First-principles data

When a Ti–Zn defect pair (Ti(Al)–Zn(Al)) in wurtzite AlN (space group P63mc) (charge -1, spin 1/2, about Cs symmetry, nucleus: Al with 4 N at 1.85 to 1.90 Å, 3.19 Å from the atom with the most spin, mean of 2 alike) is calculated with r²SCAN on HSE06 geometries (remark: the isotropic part lacks core polarization), the ²⁷Al isotropic hyperfine coupling constant is 13.3 MHz and the ²⁷Al anisotropic hyperfine constant b (A∥ = a + 2b) is 1.01 MHz. We ran DD-PBE0 on HSE06 geometries on a N–vacancy defect pair (N(O)–V(Al)) in theta-Al2O3 (charge -1, spin 1/2, on the Al site with 4 O at a mean 1.77 Å and the O site with 3 Al at a mean 1.79 Å, about C1 symmetry, nucleus: Al with 5 O at 1.79 to 2.06 Å, part of the defect, 4.82 Å from the atom with the most spin) (remark: this charge is never the stable one; the isotropic part lacks core polarization) and found that its ²⁷Al isotropic hyperfine coupling constant is 0.05 MHz and its ²⁷Al anisotropic hyperfine constant b (A∥ = a + 2b) is 0.15 MHz.